Simulation summary

Compound  Space group  Case  Theory  Relative energy taking the P4/mmm atomic ordering with 33% unlike-species pairs as zero [meV atom⁻¹]
BaSrHf2O6  P4/mmm  P4/mmm order with 67% unlike pairs  DFT-PBE  1.639